{"compound": "SrAg2Te2", "space_group": "I4/mmm", "method": "r²SCAN", "energy of formation [eV per atom]": -0.80}
{"compound": "ZrNb2Te6", "space_group": "C2/m", "system": "2D form, 1 monolayer", "method": "SevenNet-l3i5 (machine-learned potential)", "remark": "doubtful: it includes the strain energy of another functional's geometry", "energy of formation [eV per atom]": -0.57}
{"compound": "Ti2WP2", "space_group": "P4/mbm", "method": "MS2", "remark": "doubtful: it includes the strain energy of another functional's geometry", "energy of formation [eV per atom]": -0.84}
{"compound": "RbK2OsO4", "space_group": "I-4m2", "method": "WC", "remark": "doubtful: it includes the strain energy of another functional's geometry", "energy of formation [eV per atom]": -1.49}
{"compound": "MnFe5CoGe", "space_group": "Pm", "method": "r²SCAN", "energy of formation [eV per atom]": -0.06}
{"compound": "La2SSe2", "space_group": "Cmcm", "method": "LDA", "energy of formation [eV per atom]": -2.10}
{"compound": "LaAu3Ge", "space_group": "Cm", "method": "PBEsol", "energy of formation [eV per atom]": -0.58}
{"compound": "Nb3VB4", "space_group": "Pc", "method": "HSE06", "energy of formation [eV per atom]": -0.88}